We ran r²SCAN-L on trigonal Hf$_6$CN$_2$ (space group P$\bar{3}$1m) (-1% (10$\bar{1}$0) biaxial strain) and found that its electronic density of states near the Fermi level (within about 0.2 eV) is 0.805 states/eV per atom.